Simulation summary

formula & symmetry & system & method & remark & result \\
\hline
YZnF5 & I-4m2 & - & DFT (PBE) & - & theoretical density 3.21 g/cm³; E_hull (compound itself excluded from the hull) 41 meV/atom; cohesive energy Ec 4.88 eV per atom \\
hexagonal Sc5Sn3 & P63/mcm, #193 & - & r2SCAN meta-GGA & - & heat of formation -0.75 eV per atom \\
triclinic I6BrCl & P-1, #2 & - & HSE06 hybrid DFT & - & computed band gap 1.80 eV \\
NaLi2AlF6 & I41/acd & - & PBE0 & - & heat of formation -3.34 eV per atom \\
orthorhombic BaLu2ZnO5 & Imm2, #44 & - & HSE06 hybrid DFT & - & computed band gap 4.36 eV \\
monoclinic Rb3Lu2InO6 & C2/m, #12 & - & HSE06 hybrid DFT & - & heat of formation -2.31 eV per atom \\
trigonal Lu5Os3Ir8B2 & P3m1, #156 & - & r2SCAN meta-GGA & the magnetic order is undecided & magnetic moment per atom 0.00 μB per atom \\
monoclinic Rh2Pt4GeSi & Cm, #8 & NM calculation & r2SCAN meta-GGA & - & bulk modulus 221 GPa \\